First-principles data

Q: What does r2SCAN ΔSCF on r2SCAN+rVV10 geometries give for a surface Ga atom (bonded to 4 O, and to Cl of the adsorbate; 2.0 Å below the adsorbate-free surface's top heavy atom) beside intact adsorbed AlCl3 on am-InGaZnO4 with a surface OH concentration of 6.9 per nm² (at a coverage of 0.86/nm²) (remark: its lab check passed, but had no case like this; one small patch, and a learned potential made the glass; the surface is metastable, as it has a lower form; a bond of the surface opens)?
A: The XPS chemical shift of Ga 2p3/2 from the substrate component is 1.03 eV, the Ga 2p3/2 XPS shift due to initial-state effects, measured from the substrate's own peak is 0.84 eV and the Ga 2p3/2 final-state shift vs. the substrate line is 0.19 eV.

Task: estimate the DFT-PBEsol result for interstitial F at a Σ5 (310)[001] symmetric tilt grain boundary in Cu3Au-structured Al3Sc (one segregated atom for every 1.06 nm² of boundary) (remark: not checked against measurements).
Answer: ground-state-site segregation energy from an interstitial site in bulk Al3Sc (negative if energetically favourable) -1.29 eV

Q: What does ωB97M-V//r2SCAN+rVV10 give for the reaction Zr* + F* + CH3OH(g) → Zr(OCH3)* + HF(g) at a top Zr atom (originally bonded to 6 F) on ZrF4 (β polymorph), (100) surface (surface unit cell of 1.54 nm²) (remark: not checked against measurements)?
A: The ligand uptake energy (negative = exothermic) is -0.06 eV.

Q: What does ωB97M-V//r2SCAN+rVV10 give for the reaction O-[C4H12NSi]* + HfCp2Cl2 → O-Hf(C5H5)2Cl* + [C4H12NSi]Cl (HfCp2Cl2 = dichlorobis(cyclopentadienyl)hafnium) at a full inhibitor layer of bis(dimethylamino)dimethylsilane (bound by SiMe2(NMe2)2 + H* → SiC4H12N* + C2H7N; 2.1 per nm²) on amorphous SiO2 film surface with an areal OH density of 4.1/nm² (1.45 nm² surface unit cell) (remark: not checked against measurements; a higher saddle may lie on the way; one patch of a glass that a learned potential made; the slab has a lower form)?
A: The ΔETS (vs. separated reactants) is 2.08 eV and the activation barrier from the adsorbed state is 3.07 eV.